Formula  Case  Method  Remark  Result
amorphous Si3N4, surface groups: 4.3 NH2/nm² + 4.3 NH/nm²  reaction [CH3O3S]* + HfCp(NMe2)3 → NMe2* + [CH3O3S]Hf(C5H5)(NMe2)2 (HfCp(NMe2)3 = (cyclopentadienyl)tris(dimethylamido)hafnium) at a full inhibitor layer of methanesulfonic acid (bound by MeSO3H + NH2* → CH3SO3* + NH3; 3.4 per nm²), less one molecule per cell,, 1.16 nm² supercell  rev-vdW-DF2//r2SCAN+rVV10  not checked against measurements; its edge-sharing tetrahedra may be unusually reactive; one patch of a glass that a learned potential made; the slab has a lower form  reaction energy (from the separated reactants to the adsorbed products) -0.89 eV; reaction energy (from the separated reactants to the separated products) -0.39 eV
underdense amorphous InGaZnO4 of density 4.75 g/cm³  Zn atom (neighbours O at 1.85, 1.85 and 2.09 Å; H at 1.68 Å; nearest metal Ga at 3.10 Å; 1.68 Å from the defect) at interstitial H (charge 0; as H on metal; nearest metals Zn at 1.7 Å, Ga at 2.0 Å, Zn at 3.3 Å, Zn at 3.7 Å and In at 3.7 Å)  HSE06 on r2SCAN geometries  a learned potential made the glass; the structure isn't a minimum in HSE06; this form is never the stable one in HSE06  net s spin on the atom (in its PAW sphere) -0.020 electrons; net p spin on the atom (in its PAW sphere) 0.009 electrons; net d spin on the atom (in its PAW sphere) 0.095 electrons
amorphous In-Ga oxide (In:Ga = 1:2)  O atom (bonded to 2 In and 1 Ga; 2.76 Å from the defect) at an O vacancy holding two H (charge 0; as two H on metals; the missing O was bonded to 1 In and 2 Ga; nearest metals Ga at 1.9 Å, In at 2.4 Å, In at 3.1 Å, Ga at 3.3 Å and Ga at 3.4 Å)  HSE06 on r2SCAN geometries  such values missed their lab check; a learned potential made the glass; includes a lasting rearrangement of the glass  quadrupole coupling C_Q of ¹⁷O 6.74 MHz
clean Ru(0001) surface  reaction SiMe3(NHSiMe3) → hmds* + H* (by N-H scission; SiMe3(NHSiMe3) = hexamethyldisilazane), in-plane cell area 1.01 nm², pressure of the gas 10 Pa  transition-state theory on r2SCAN+rVV10  this method missed its lab check on sticking probabilities; with estimated vibrations  log10 of the prefactor of the reaction from the adsorbed state in s⁻¹ (250 °C) 10.6; log10 of the rate constant of the reaction from the adsorbed state in s⁻¹ (250 °C) 3.0
α-cristobalite SiO2(101) with 4.9 single silanols per nm²  band of the Si-O stretch of OH bonded to Si (the lower in wavenumber of 2 such; one mode per cell) at the reacting site after the step O-SiH3* + H2O → O-SiH2(OH)* + H2 (earlier: SiH3(NiPr2) binds at O-H and loses NiPr2 as HNiPr2), 1.6 nm² cell  r2SCAN+rVV10  not checked against measurements; the product may have lower forms  infrared intensity (per cell, field normal to the surface) 3.8 km/mol
monoclinic HfO2  N at the O position, charge +2, spin 1/2, on the O site with 3 Hf at a mean 2.08 Å, about C1 symmetry, nucleus: N with 1 O at 1.39 Å and 2 Hf at 2.14 to 2.24 Å, part of the defect and with the most spin  HSE06  -  net p spin on the atom (in its PAW sphere) 0.524 electrons
gas-phase decomposition of the As(CF3)2⁻ anion to CF3⁻ and neutral As(CF3)  -  ωB97M-V//ωB97X-D3(BJ)  not checked against measurements  dissociation energy at 0 K 3.29 eV
amorphous oxide with a metal composition of In:Ga:Zn = 2:1:2  In atom (neighbours O at 2.08, 2.13, 2.15, 2.18, 2.21 and 2.44 Å; nearest metal Zn at 3.09 Å; 4.77 Å from the defect) at an O vacancy (charge +1; the missing O was bonded to 3 In; nearest metals In at 2.1 Å, In at 2.2 Å, In at 2.6 Å, In at 3.3 Å and Zn at 3.5 Å)  r2SCAN  a learned potential made the glass; this form is never the stable one in HSE06  net s spin on the atom (in its PAW sphere) 0.002 electrons; net p spin on the atom (in its PAW sphere) 0.001 electrons; net d spin on the atom (in its PAW sphere) 0.000 electrons
the gas-phase dissociation NiCl2(NMe3)⁺ (in loosely held pieces) → NiCl(NMe3) + Cl⁺  -  ωB97M-V//ωB97X-D3(BJ)  not checked against measurements; an electronic state is unsure  dissociation energy at 0 K 7.54 eV
H/Si(100)-(2×1) (1 ML, one H per dimer atom)  C atom (in C5H9O2; bonded to H, O and 2 C) of reacted acetylacetone (enol) (turned into C5H9O2 (with H from the slab, on Si)), adsorbed at an areal density of 0.85/nm²  PBEsol ΔSCF on r2SCAN+rVV10 geometries  other products may be lower  core-level C 1s binding energy (from the vacuum level of the adsorbate-free surface, calibrated to one measured line) 290.93 eV
CHNHCHC(ads) → CCHNHC(ads) + H(ads) on the Ni(111) surface  -  harmonic transition-state theory on optB88-vdW//rev-vdW-DF2  the same calculation in rev-vdW-DF2 missed its lab check on barriers  log10 of the forward rate constant in s⁻¹ (200 °C) 8.9; log10 of the forward rate constant in s⁻¹ (300 °C) 9.7; log10 of the forward rate constant in s⁻¹ (400 °C) 10.2; log10 of the backward rate constant in s⁻¹ (300 °C, per site at unit coverages) 6.7
clean Cu(111) surface  surface Cu atom (bonded to 9 Cu, and to N of the adsorbate; 0.2 Å above the adsorbate-free surface's top heavy atom) beside reacted (3-dimethylaminopropyl)dimethylindium (split into C6H15InN (on Cu) and CH3 (on Cu)), adsorbed at an areal density of 1.14/nm²  RPBE ΔSCF on r2SCAN+rVV10 geometries  its lab check passed, but had no case like this; other products may be lower  core-level Cu 2p3/2 binding energy (from the Fermi level, calibrated to one measured line) 932.43 eV; core-level Cu 2p3/2 binding-energy shift (relative to the substrate's own line) -0.38 eV
gaseous SiBr2I⁻  singlet, anion of: dibromoiodosilyl radical  ωB97X-D3(BJ)  -  Hirshfeld charge on the Si atom -0.05 e; Hirshfeld charge on each Br atom -0.31 e; Hirshfeld charge on the I atom -0.34 e
a-Al2O3 with an OH site density of 7.2 sites/nm²  reaction [C8H17S]* + MoCl5 → Cl* + [C8H17S]MoCl4 at a full inhibitor layer of 1-octanethiol (bound by OctSH + OH* → C8H17S* + H2O; 4.5 per nm²), 1.11 nm² supercell  optB88-vdW//r2SCAN+rVV10  not checked against measurements; one patch of a glass that a learned potential made; the separated products may be too high; the slab has a lower form  reaction energy (from the separated reactants to the separated products) 0.22 eV
transition state in the aqueous oxidation of the Si-Ge bond of Si(GeH3)3-GeH3 (a cluster model of SiGe) by peracetic acid  3 further explicit waters, etchant at 1 mol/L, one-step oxidation; at this point: Si-O forms, Ge-O forms, Si-Ge breaks, O-O breaks and H transfer  ωB97M-V/SMD//B3LYP-D4  -  Si-Ge Wiberg bond order (bond to the leaving group) 0.76; intrinsic atomic orbital charge on the central Si 0.37 e; intrinsic atomic orbital charge on the leaving Ge 0.23 e; Si-O Wiberg bond order (forming bond) 0.42
amorphous oxide with a metal composition of In:Ga:Zn = 5:1:3  O atom (of a hydroxyl; neighbours Zn at 2.03 Å (which has 3 O), In at 2.18 Å (5 O), In at 2.36 Å (6 O); H at 1.002 Å; 1.0 Å from the defect) at interstitial H (charge -1; as a hydroxyl; nearest metals Zn at 2.4 Å, In at 2.6 Å, Zn at 2.6 Å, In at 2.7 Å and Zn at 2.9 Å)  r2SCAN  not checked against measurements; a learned potential made the glass; it may ionize in a larger cell; metals trap two of the electrons, and in HSE06 such forms are almost never as stable as charge +1; includes a lasting rearrangement of the glass; without the cell's charged background, about 0.2 eV higher per unit of positive charge; with the core hole its sign may differ  initial-state O 1s binding-energy shift (relative to its element's mean in the defect-free film) 0.46 eV; initial-state O 1s binding-energy shift (relative to the same atom without the defect) 0.12 eV